First-principles data

Formula	System	Functional	Remark	Result
amorphous SiO2 with 2.1 OSiMe3 and 2.1 OH per nm²	surface Si atom (bonded to 4 O; 3.9 Å below the surface's top heavy atom)	r2SCAN ΔSCF on r2SCAN+rVV10 geometries	its lab check passed, but had no case like this; one small patch, and a learned potential made the glass; the surface is metastable, as it has a lower form	core-level Si 2p3/2 binding energy (from the vacuum level, calibrated to one measured line) 107.62 eV; core-level Si 2p3/2 binding-energy shift (relative to the substrate's own line) -0.76 eV; initial-state part of the Si 2p3/2 shift (relative to the substrate's own line) -0.91 eV; final-state (screening) part of the Si 2p3/2 shift (relative to the substrate's own line) 0.15 eV
bare β-Si3N4(0001)	surface Si atom (bonded to 3 N, and to Cl of the adsorbate; 0.4 Å below the adsorbate-free surface's top heavy atom; one of 3 alike) beside intact adsorbed BCl3, coverage 0.67 per nm²	r2SCAN ΔSCF on r2SCAN+rVV10 geometries	its lab check passed, but had no case like this; the surface is metastable, as it has a lower form; at best metastable, as a reacted form is lower	core-level Si 2p3/2 binding energy (from the vacuum level of the adsorbate-free surface, calibrated to one measured line) 107.54 eV; core-level Si 2p3/2 binding-energy shift (relative to the substrate's own line) 0.73 eV; initial-state part of the Si 2p3/2 shift (relative to the substrate's own line) 0.83 eV; final-state (screening) part of the Si 2p3/2 shift (relative to the substrate's own line) -0.10 eV
adsorbate-free Si(100) with buckled Si-Si dimers in a p(2×2) arrangement	surface Si atom (bonded to 3 Si, and to Zr of the adsorbate; 0.2 Å below the adsorbate-free surface's top heavy atom) beside intact adsorbed ZrCp(NMe2)3, coverage 0.85 per nm²	PBEsol ΔSCF on r2SCAN+rVV10 geometries	its lab check passed, but had no case like this; partly dissociated, with a bond stretched by over 18%	core-level Si 2p3/2 binding energy (from the vacuum level of the adsorbate-free surface, calibrated to one measured line) 103.86 eV; core-level Si 2p3/2 binding-energy shift (relative to the substrate's own line) -0.48 eV
α-Al2O3 (0001) (hydroxylated, bridging OH: 15.3 nm⁻²)	Si atom (in C3H9Si; bonded to 3 C, and to O of the surface) of the adsorbed product of the step O-H* + SiMe3Cl → O-SiMe3* + HCl, coverage 0.73 per nm²	HSE06 ΔSCF on r2SCAN+rVV10 geometries	its lab check passed, but had no case like this; the product may have lower forms	core-level Si 2p3/2 binding energy (from the vacuum level of the adsorbate-free surface, calibrated to one measured line) 104.93 eV
bare NiSi(010), in the setting Pnma, whose b is the shortest axis	surface Si atom (bonded to 4 Ni and Si, and to Cl of the adsorbate; 0.1 Å above the adsorbate-free surface's top heavy atom) beside reacted MoOCl4 (split into Cl3MoO (on Ni and Si) and Cl (on Si)), coverage 0.89 per nm²	PBEsol ΔSCF on r2SCAN+rVV10 geometries	its lab check passed, but had no case like this; the thin slab distorts; the surface is metastable, as it has a lower form; other products may be lower	core-level Si 2p3/2 binding energy (from the Fermi level, calibrated to one measured line) 99.95 eV; core-level Si 2p3/2 binding-energy shift (relative to the substrate's own line) 0.19 eV
bare RuAl(110)	Si atom (in ISi; bonded to I, and to 2 Ru of the surface) of reacted SiI4 (split into ISi (on Ru) and 3 × I (on Ru)), coverage 1.00 per nm²	PBEsol ΔSCF on r2SCAN+rVV10 geometries	its lab check passed, but had no case like this; other products may be lower	core-level Si 2p3/2 binding energy (from the Fermi level, calibrated to one measured line) 99.74 eV
bare CoSi2(111), ending in a Si-Co-Si trilayer	surface Si atom (bonded to 3 Co and 3 Si, and to Cl of the adsorbate; 0.2 Å below the adsorbate-free surface's top heavy atom) beside reacted ClF3 (split into Cl (on Si) and 3 × F (on Si)), coverage 0.91 per nm²	RPBE ΔSCF on r2SCAN+rVV10 geometries	its lab check passed, but had no case like this; other products may be lower	core-level Si 2p3/2 binding energy (from the Fermi level, calibrated to one measured line) 100.11 eV; core-level Si 2p3/2 binding-energy shift (relative to the substrate's own line) 0.61 eV
bare a-InGaZnO4	Si atom (in C3H9Si; bonded to 3 C, and to O of the surface) of reacted SiMe3Cl (split into C3H9Si (on O) and Cl (on Zn)), coverage 0.86 per nm²	PBEsol ΔSCF on r2SCAN+rVV10 geometries	its lab check passed, but had no case like this; one small patch, and a learned potential made the glass; other products may be lower	core-level Si 2p3/2 binding energy (from the vacuum level of the adsorbate-free surface, calibrated to one measured line) 106.82 eV
bare, unpassivated (001) surface of the C54 polymorph of TiSi2	surface Si atom (bonded to 3 Si and 4 Ti, and to C of the adsorbate; 0.1 Å above the adsorbate-free surface's top heavy atom; one of 2 alike) beside intact adsorbed thiophene, coverage 0.64 per nm²	PBEsol ΔSCF on r2SCAN+rVV10 geometries	its lab check passed, but had no case like this; the thin slab distorts; the surface is metastable, as it has a lower form	core-level Si 2p3/2 binding energy (from the Fermi level, calibrated to one measured line) 99.44 eV; core-level Si 2p3/2 binding-energy shift (relative to the substrate's own line) 0.29 eV
Ir(111), with a quarter layer of O in fcc hollows (2×2)	Si atom (in C4H12NSi; bonded to N and 2 C, and to O of the surface) of reacted SiMe3(NMe2) (split into C4H12NSi (on Ir and O) and CH3 (on O)), coverage 0.98 per nm²	r2SCAN ΔSCF on r2SCAN+rVV10 geometries	its lab check passed, but had no case like this; other products may be lower	core-level Si 2p3/2 binding energy (from the Fermi level, calibrated to one measured line) 101.67 eV
pristine AlN (10-10) facet	Si atom (in C4H12NSi; bonded to 2 C and N, and to N of the surface) of reacted SiMe2(NMe2)2 (split into C4H12NSi (on Al and N) and C2H6N (on Al)), coverage 1.08 per nm²	PBEsol ΔSCF on r2SCAN+rVV10 geometries	its lab check passed, but had no case like this; other products may be lower	core-level Si 2p3/2 binding energy (from the vacuum level of the adsorbate-free surface, calibrated to one measured line) 106.10 eV
O(2×2)/Ru(0001) surface with hcp-site O at 1/4 ML coverage	Si atom (bonded to 3 Cl and Si) of intact adsorbed Si2Cl6, coverage 0.99 per nm²	RPBE ΔSCF on r2SCAN+rVV10 geometries	its lab check passed, but had no case like this; at best metastable, as a reacted form is lower	core-level Si 2p3/2 binding energy (from the Fermi level, calibrated to one measured line) 101.52 eV